Computed values

r2SCAN+rVV10 gives the (001) surface of BaSn2O2(OH)2 (P21/m) (ending in Sn over Sn and H, from the bulk band edges) an ionisation energy of 5.38 eV.

DFT-r2SCAN gives a (112)-oriented La3MoN5 surface (I4/mcm, tetragonal) (terminated by a half layer of La4N2 over 2 N, from the bulk band edges) an ionisation energy of 2.19 eV.

r2SCAN+rVV10 gives the (100) surface of Ba4Si3Br2 (P21/c) (ending in Br over Br and Ba, from the bulk band edges) an ionisation energy of 3.84 eV.

r2SCAN+rVV10 predicts that the (010) surface of CsCuUSe3 (Cmcm) (ending in Cs over 2 Se, from the bulk band edges) has an ionisation energy of 2.41 eV.

r2SCAN+rVV10 predicts that a (010)-oriented Ba3GaSb3 surface (Pnma, orthorhombic) (terminated by 2 Ba over 2 Sb, from the bulk band edges) has an ionisation energy of 3.41 eV.

DFT-HSE06 gives a (101)-oriented Bi2B8O15 surface (P-1, triclinic) (terminated by B over a half layer of O, a half layer of B, a half layer of O, O and O, from the bulk band edges) an ionisation energy of 7.19 eV.

DFT-HSE06 predicts that a (110)-oriented KSb4F13 surface (I-4, tetragonal) (terminated by a half layer of K over F, from the bulk band edges) has an ionisation energy of 8.07 eV.

DFT-HSE06 gives a (010)-oriented FeMo3S4 surface (P-1, triclinic) (terminated by FeS over S, from the bulk band edges) an ionisation energy of 5.28 eV.

DFT-HSE06 gives a (100)-oriented olivine Co2SiO4 surface (terminated by Co over 2 O, from the bulk band edges) an ionisation energy of 5.95 eV.

DFT-HSE06 predicts that the (411) surface of Sr2YCu2GaO7 (Ima2) (ending in O over O (out of Cu2O5) and Sr, from the bulk band edges) has an ionisation energy of 5.16 eV.

DFT-HSE06 gives a (210)-oriented B1 CaO surface (terminated by a half layer of CaO over CaO, from the bulk band edges) an ionisation energy of 5.00 eV.

DFT-r2SCAN predicts that a (10-11)-oriented Sr5V3O13 surface (P63/m, hexagonal) (terminated by a half layer of O over a half layer of Sr, O, a half layer of O and SrVO, from the bulk band edges) has an ionisation energy of 6.25 eV.

r2SCAN+rVV10 predicts that a (100)-oriented Ag2HgSnSe2S2 surface (C2, monoclinic) (terminated by Ag over Se, from the bulk band edges) has an ionisation energy of 5.27 eV.

DFT-HSE06 predicts that the (20-1) surface of Cd3Tl2Sb3 (C2/m) (ending in Tl over Cd, from the bulk band edges) has an ionisation energy of 4.23 eV.

DFT-r2SCAN predicts that a (010)-oriented CdZn4Se4S surface (Imm2, orthorhombic) (terminated by Se over Zn and CdS, from the bulk band edges) has an ionisation energy of 6.03 eV.

DFT-r2SCAN predicts that a (110)-oriented IrAs3 surface (Im-3, cubic) (terminated by As over 2 As, from the bulk band edges) has an ionisation energy of 4.47 eV.

DFT-HSE06 predicts that a (100)-oriented CaCuP2O7 surface (P21/c, monoclinic) (terminated by Ca over O, from the bulk band edges) has an ionisation energy of 6.68 eV.

DFT-HSE06 gives a (001)-oriented BaSr3S4 surface (P4/mmm, tetragonal) (terminated by SrS over SrS and SrS, from the bulk band edges) an ionisation energy of 5.21 eV.

DFT-r2SCAN gives a (11-20)-oriented Ca(OH)Cl surface (P63mc, hexagonal) (terminated by Ca(OH)Cl over Ca(OH)Cl, from the bulk band edges) an ionisation energy of 6.88 eV.

r2SCAN+rVV10 gives a (100)-oriented C12H8Cl2CoN4S2 surface (P-1, triclinic) (terminated by H over Cl, a half layer of C, H, C, CS (out of C2HS), 2 C, N, a half layer of H and CHN, from the bulk band edges) an ionisation energy of 4.84 eV.

DFT-HSE06 gives the (001) surface of tetragonal double perovskite Sr2CdWO6 (I4/m) (ending in O over 2 Sr, from the bulk band edges) an ionisation energy of 5.23 eV.

r2SCAN+rVV10 predicts that a (101)-oriented Cs2PdH4 surface (P42/mnm, tetragonal) (terminated by Cs over 2 H, from the bulk band edges) has an ionisation energy of 4.07 eV.

DFT-HSE06 gives the (100) surface of Cs2H2SiP4O14 (P-1) (ending in HO2 over O, CsO3, Cs, 2 P, P, P and 4 O, from the bulk band edges) an ionisation energy of 8.19 eV.

DFT-HSE06 predicts that the (101) surface of MgZnPtO4 (Imma) (ending in half a plane of Mg over Zn, from the bulk band edges) has an ionisation energy of 4.92 eV.

DFT-r2SCAN gives a (103)-oriented Ba2Zn3As2O2 surface (I4/mmm, tetragonal) (terminated by BaZn over As, from the bulk band edges) an ionisation energy of 3.01 eV.

DFT-HSE06 gives a (110)-oriented GeF2 surface (Pnma, orthorhombic) (terminated by Ge over F, from the bulk band edges) an ionisation energy of 7.58 eV.

DFT-HSE06 predicts that a (110)-oriented MgGa2SnN4 surface (I-42m, tetragonal) (terminated by Ga2N2 over MgSnN2, from the bulk band edges) has an ionisation energy of 6.85 eV.

DFT-HSE06 predicts that a (101)-oriented tetragonal Rb2TeI6 surface (terminated by I over RbI, from the bulk band edges) has an ionisation energy of 6.07 eV.

DFT-HSE06 gives a (001)-oriented BaCu(PO4)F surface (P212121, orthorhombic) (terminated by BaO over O, from the bulk band edges) an ionisation energy of 6.08 eV.

DFT-HSE06 gives a (001)-oriented PtS surface (P42/m, tetragonal) (terminated by a half layer of Pt over 2 S, from the bulk band edges) an ionisation energy of 6.58 eV.

r2SCAN+rVV10 gives a (010)-oriented Zn5Te4S surface (Imm2, orthorhombic) (terminated by Te over Zn and ZnS, from the bulk band edges) an ionisation energy of 5.32 eV.

DFT-HSE06 gives a (101)-oriented Ba2Mn2OSe2F2 surface (I4/mmm, tetragonal) (terminated by a half layer of MnO over Ba, from the bulk band edges) an ionisation energy of 3.50 eV.